{"formula": "Co-Pd compound CoPd", "sg": "R-3m", "case": "pressure: 6 GPa", "xc": "DFT (LDA)", "orbital magnetic moment μ_L of the most magnetic species [μB]": 0.111}
{"formula": "vanadium manganese silicide (VMn2Si)", "sg": "P4/mmm", "case": "(001) in-plane biaxial strain of +1.5%", "xc": "DFT-PBEsol", "orbital magnetic moment μ_L of the most magnetic species [μB]": 0.012, "total energy per atom referenced to zero strain [meV/atom]": 6.668, "average in-plane stress (σ_xx + σ_yy)/2 (tensile > 0) [GPa]": 6.601}
{"formula": "cobalt gallium germanide (Co2GaGe)", "sg": "Fm-3m", "case": "+2.25% uniaxial deformation along [111], cell otherwise fixed", "xc": "DFT-PBEsol", "orbital magnetic moment μ_L of the most magnetic species [μB]": 0.026, "total energy per atom referenced to zero strain [meV/atom]": 4.457, "σ_uniaxial (tensile > 0) [GPa]": 5.289}
{"formula": "MnTeS2", "sg": "R-3m", "case": "(0001) in-plane biaxial strain of +2%", "xc": "DFT-r2SCAN", "remark": "doubtful", "orbital magnetic moment μ_L of the most magnetic species [μB]": 0.002, "total energy per atom referenced to zero strain [meV/atom]": 5.762, "average in-plane stress (σ_xx + σ_yy)/2 (tensile > 0) [GPa]": 1.989}
{"formula": "Ta-Ir-Co compound TaIrCo4", "sg": "F-43m", "case": "(001) in-plane biaxial strain of +1.5%", "xc": "DFT-r2SCAN", "remark": "doubtful", "orbital magnetic moment μ_L of the most magnetic species [μB]": 0.067, "total energy per atom referenced to zero strain [meV/atom]": 5.825, "average in-plane stress (σ_xx + σ_yy)/2 (tensile > 0) [GPa]": 5.290}
{"formula": "Co-Al compound Co3Al4", "sg": "I4/mmm", "case": "(001) in-plane biaxial strain of -0.75%", "xc": "DFT-r2SCAN", "remark": "doubtful", "orbital magnetic moment μ_L of the most magnetic species [μB]": 0.041, "total energy per atom referenced to zero strain [meV/atom]": 0.979, "average in-plane stress (σ_xx + σ_yy)/2 (tensile > 0) [GPa]": -1.601}
{"formula": "Co-Ir compound CoIr3", "sg": "I4/mmm", "case": "same cell size and shape as CoPt3", "xc": "DFT (LDA)", "orbital magnetic moment μ_L of the most magnetic species [μB]": 0.004}
{"formula": "cobalt ruthenium antimonide (CoRu2Sb)", "sg": "Fm-3m", "case": "(111) in-plane biaxial strain of +3%", "xc": "DFT-PBEsol", "orbital magnetic moment μ_L of the most magnetic species [μB]": 0.154, "total energy per atom referenced to zero strain [meV/atom]": 29.61, "average in-plane stress (σ_xx + σ_yy)/2 (tensile > 0) [GPa]": 10.94}
{"formula": "yttrium cobalt arsenide (YCo2As2)", "sg": "I4/mmm", "xc": "DFT (LDA)", "orbital magnetic moment μ_L of the most magnetic species [μB]": 0.042, "Hill-averaged Poisson ratio": 0.282, "longitudinal sound velocity v_l (polycrystalline) [km/s]": 5.560, "polycrystalline transverse sound velocity [km/s]": 3.061, "Debye temperature (elastic) [K]": 413.3}
{"formula": "L21 Co2FeSi", "case": "+1.5% axial strain in the [111] direction", "xc": "DFT-PBEsol", "orbital magnetic moment μ_L of the most magnetic species [μB]": 0.069, "total energy per atom referenced to zero strain [meV/atom]": 2.492, "σ_uniaxial (tensile > 0) [GPa]": 5.031}
{"formula": "manganese sulfide (MnS2)", "sg": "P-3m1", "case": "(0001) in-plane biaxial strain of +1.2%", "xc": "DFT (LDA)", "orbital magnetic moment μ_L of the most magnetic species [μB]": 0.001, "total energy per atom referenced to zero strain [meV/atom]": 1.125, "average in-plane stress (σ_xx + σ_yy)/2 (tensile > 0) [GPa]": 1.572}
{"formula": "L21 FeCo2Ga", "xc": "DFT-PBEsol", "orbital magnetic moment μ_L of the most magnetic species [μB]": 0.051}
{"formula": "Mn-Co compound MnCo", "sg": "Pm-3m", "case": "+3% axial strain in the [001] direction", "xc": "DFT (LDA)", "orbital magnetic moment μ_L of the most magnetic species [μB]": 0.030, "total energy per atom referenced to zero strain [meV/atom]": 6.126, "σ_uniaxial (tensile > 0) [GPa]": 6.054}
{"formula": "Fe-Co-Ni compound FeCo2Ni", "sg": "I-4m2", "case": "(001) in-plane biaxial strain of +1.6%", "xc": "DFT-PBEsol", "orbital magnetic moment μ_L of the most magnetic species [μB]": 0.050, "total energy per atom referenced to zero strain [meV/atom]": 3.921, "average in-plane stress (σ_xx + σ_yy)/2 (tensile > 0) [GPa]": 3.818}
{"formula": "Zr-Pd-Co compound ZrPd2Co", "sg": "P4/mmm", "xc": "DFT (LDA)", "orbital magnetic moment μ_L of the most magnetic species [μB]": 0.048}
{"formula": "lanthanum ruthenium manganese silicide (LaRuMnSi2)", "sg": "I-4m2", "xc": "DFT-PBEsol", "orbital magnetic moment μ_L of the most magnetic species [μB]": 0.028, "Hill-averaged Poisson ratio": 0.266, "longitudinal sound velocity v_l (polycrystalline) [km/s]": 5.831, "polycrystalline transverse sound velocity [km/s]": 3.293, "Debye temperature (elastic) [K]": 423.8}
{"formula": "Pt-Co compound PtCo3", "sg": "Imm2", "xc": "DFT-PBEsol", "orbital magnetic moment μ_L of the most magnetic species [μB]": 0.072, "modulus of rigidity (Hill average) [GPa]": 122.5, "Young's modulus (Voigt–Reuss–Hill average) [GPa]": 315.4, "Hill-averaged Poisson ratio": 0.288, "longitudinal sound velocity v_l (polycrystalline) [km/s]": 5.594, "polycrystalline transverse sound velocity [km/s]": 3.055}
{"formula": "Co-Pt-Pd compound CoPt2Pd2", "sg": "I4/mmm", "xc": "DFT-PBEsol", "orbital magnetic moment μ_L of the most magnetic species [μB]": 0.058, "Hill-averaged Poisson ratio": 0.330, "longitudinal sound velocity v_l (polycrystalline) [km/s]": 4.784, "polycrystalline transverse sound velocity [km/s]": 2.413, "Debye temperature (elastic) [K]": 334.3}
{"formula": "Fe-Co-Pd compound FeCo2Pd", "sg": "P3m1", "xc": "DFT (LDA)", "orbital magnetic moment μ_L of the most magnetic species [μB]": 0.095}
{"formula": "Nb-Mn-Al compound NbMnAl", "sg": "P63/mmc", "xc": "DFT (LDA)", "orbital magnetic moment μ_L of the most magnetic species [μB]": 0.047, "Hill-averaged Poisson ratio": 0.335, "longitudinal sound velocity v_l (polycrystalline) [km/s]": 6.088, "polycrystalline transverse sound velocity [km/s]": 3.032, "Debye temperature (elastic) [K]": 418.8}
{"formula": "Mn-Pt-Ni compound MnPt3Ni4", "sg": "P4/mmm", "case": "(001) in-plane biaxial strain of +0.5%", "xc": "DFT-r2SCAN", "remark": "not the ground state; doubtful", "orbital magnetic moment μ_L of the most magnetic species [μB]": 0.010, "total energy per atom referenced to zero strain [meV/atom]": 0.329, "average in-plane stress (σ_xx + σ_yy)/2 (tensile > 0) [GPa]": 0.920}
{"formula": "Fe2CoGe", "sg": "F-43m", "case": "+2% biaxial strain in the (110) plane, other dimensions held", "xc": "DFT-PBEsol", "orbital magnetic moment μ_L of the most magnetic species [μB]": 0.037, "total energy per atom referenced to zero strain [meV/atom]": 13.68, "average in-plane stress (σ_xx + σ_yy)/2 (tensile > 0) [GPa]": 9.295}
{"formula": "inverse Heusler Mn2CoGe", "sg": "F-43m", "case": "(001) in-plane biaxial strain of -2.25%", "xc": "DFT-PBEsol", "orbital magnetic moment μ_L of the most magnetic species [μB]": 0.017, "total energy per atom referenced to zero strain [meV/atom]": 6.705, "average in-plane stress (σ_xx + σ_yy)/2 (tensile > 0) [GPa]": -4.257}
{"formula": "Fe-Pd-Ni compound FePd2Ni", "sg": "I4/mmm", "xc": "DFT-PBEsol", "orbital magnetic moment μ_L of the most magnetic species [μB]": 0.072}
{"formula": "Mn3Al", "sg": "P63/mmc", "case": "on the lattice of Mn3Ga", "xc": "r²SCAN+rVV10", "remark": "doubtful", "orbital magnetic moment μ_L of the most magnetic species [μB]": 0.002}
{"formula": "murdochite-type Mg6MnO8", "case": "+1% axial strain in the [001] direction", "xc": "DFT-PBEsol", "remark": "doubtful: the differences between the cells may be largely numerical noise or rounding", "orbital magnetic moment μ_L of the most magnetic species [μB]": -0.016}
{"formula": "Fe-Pd-Cu compound FePdCu2", "sg": "I-4m2", "xc": "DFT-PBEsol", "orbital magnetic moment μ_L of the most magnetic species [μB]": 0.084, "modulus of rigidity (Hill average) [GPa]": 61.16, "Young's modulus (Voigt–Reuss–Hill average) [GPa]": 164.8, "elastic stiffness constant C11 [GPa]": 218.1, "elastic stiffness constant C12 [GPa]": 165.7, "elastic stiffness constant C13 [GPa]": 154.0}
{"formula": "nickel silicide (Ni7Si)", "sg": "P-6m2", "xc": "DFT (LDA)", "orbital magnetic moment μ_L of the most magnetic species [μB]": 0.019, "Hill-averaged Poisson ratio": 0.345, "longitudinal sound velocity v_l (polycrystalline) [km/s]": 6.440, "polycrystalline transverse sound velocity [km/s]": 3.136, "Debye temperature (elastic) [K]": 486.0}
{"formula": "CoPt6In", "sg": "P4/mmm", "xc": "DFT-PBEsol", "remark": "not the ground state", "orbital magnetic moment μ_L of the most magnetic species [μB]": 0.021, "Hill-averaged Poisson ratio": 0.361, "longitudinal sound velocity v_l (polycrystalline) [km/s]": 4.304, "polycrystalline transverse sound velocity [km/s]": 2.009, "Debye temperature (elastic) [K]": 272.9}
{"formula": "Fe-Co compound FeCo", "sg": "R-3m", "xc": "DFT-PBEsol", "orbital magnetic moment μ_L of the most magnetic species [μB]": 0.064}
{"formula": "Fe-Al-Sn compound FeAlSn", "sg": "I4mm", "case": "under biaxial strain of +2.25% in the (001) plane, other dimensions fixed", "xc": "DFT-PBEsol", "orbital magnetic moment μ_L of the most magnetic species [μB]": 0.044, "average in-plane stress (σ_xx + σ_yy)/2 (tensile > 0) [GPa]": 5.640}
{"formula": "rubidium manganese selenide (RbMnSe2)", "sg": "I-4m2", "xc": "DFT-PBEsol", "orbital magnetic moment μ_L of the most magnetic species [μB]": 0.040}